First-principles data

Q: What does GGA-PBE give for TaAs (I41md, No. 109) (remark: doubtful: it includes the strain energy of another functional's geometry)?
A: The formation energy is -0.52 eV/atom.